Crystal & Space group & System & Theory & Remark & Surface energy [J/m2] \\
\hline
ordered Hf$_{0.5}$Ti$_{0.5}$O$_{2}$ & C2, #5 & (100) face, 9.7 Å thick layer & PBE & doubtful: it includes the strain energy of another functional's geometry & 0.9 \\
Ag$_{2}$Se (silver(I) selenide) & Cmcm, #63 & (010) face, 15.5 Å thick layer & PBE & doubtful: it includes the strain energy of another functional's geometry & 0.1 \\